{"formula": "MnMg14CaO16", "sg": "P4/mmm", "xc": "r²SCAN+U", "V/N [Å3/atom]": 10}